## SrCu2GeSb2 in P-3m1, trigonal, on the lattice of SrCu2SnSb2
PBEsol results
D(E) averaged from about 0.2 eV below to about 0.2 eV above E_F: 0.165 states/eV per atom
Voigt–Reuss–Hill shear modulus: 16.05 GPa
E_Hill: 42.67 GPa
single-crystal elastic constant C11: 89.33 GPa
single-crystal elastic constant C12: 50.76 GPa
single-crystal elastic constant C13: 33.11 GPa

## MoPdPt in Cmmm, orthorhombic
r2SCAN results
D(E) averaged from about 0.2 eV below to about 0.2 eV above E_F: 0.750 states/eV per atom
Voigt–Reuss–Hill shear modulus: 107.6 GPa
E_Hill: 281.3 GPa
Poisson's ratio ν_H in the Hill approximation: 0.307
longitudinal wave speed c_L in a polycrystal: 5.148 km s⁻¹
speed of sound (shear waves, polycrystal): 2.715 km s⁻¹

## WSn2S6 in C2/m, monoclinic, -1% uniaxial strain along [010]
r2SCAN+rVV10 results
lattice constant a: 16.12 Å
unit-cell edge length b: 3.491 Å
cell length c: 7.253 Å
volumetric mass density: 5.101 g/cc
average nearest-neighbor distance ⟨d_NN⟩: 2.466 Å
shortest W nearest-neighbour distance: 2.385 Å

## CsCl-type iron monosilicide
LDA results
D(E) averaged from about 0.2 eV below to about 0.2 eV above E_F: 0.370 states/eV per atom

## Mn2Co2PtNi3 in C2/m, monoclinic
PBEsol results
remark: not the ground state
avg. NN distance at the Co site (12 neighbors): 2.529 Å

## Ga8In4AsPSb10 in Cm
HSE06 results
calculated electronic band gap: 0.00 eV

## Ag3Cd2SbO6 in C2/m, monoclinic, on the lattice of Ag3Cd2BiO6
PBEsol results
Voigt–Reuss–Hill shear modulus: 28.62 GPa
E_Hill: 77.49 GPa
Poisson's ratio ν_H in the Hill approximation: 0.354
longitudinal wave speed c_L in a polycrystal: 4.305 km s⁻¹
speed of sound (shear waves, polycrystal): 2.047 km s⁻¹
Θ_D (elastic): 274.8 K

## Zn5S3Se2 in R3m, -0.75% uniaxial strain along [0001]
PBEsol results
harmonic mean of the directional hole effective masses: 0.354 m_0
E_strained − E_unstrained: 0.468 meV per atom
uniaxial stress (tension positive): -0.852 GPa